## S2 Sb2 Sn1 Te2, 2D slab, +0.5% equibiaxial in-plane strain
r2SCAN+rVV10 results
remark: doubtful
VBM depth below vacuum: 4.65 eV

## Bi1 Nb1 O6 Sn2, 2D slab, +3.2% equibiaxial in-plane strain
DFT (PBEsol) results
VBM depth below vacuum: 5.46 eV

## Ge1 S1 Se1, 2D slab
HSEsol results
remark: doubtful: the step to a band edge, which was taken from another method's bands, may not hold here
VBM depth below vacuum: 6.36 eV

## S1 Se1 Sn1, 2D slab
DFT (PBEsol) results
remark: doubtful
VBM depth below vacuum: 6.22 eV

## Ga2 S1 Se1, 2D slab
hybrid DFT (HSE06) results
remark: doubtful
VBM depth below vacuum: 6.73 eV

## Hf1 S1 Se1, 2D slab, uniaxially strained by -1.6% along a shortest lattice vector
DFT (PBE) results
VBM depth below vacuum: 5.53 eV

## P2 S2 Se1, 2D slab, lattice parameters set to As2SeS2 values
DFT (PBEsol) results
VBM depth below vacuum: 6.02 eV

## Bi1 Ge1 Sb1 Te4, 2D slab, +1% in-plane uniaxial strain perpendicular to the shortest lattice vector
DFT (PBE) results
remark: doubtful
VBM depth below vacuum: 5.23 eV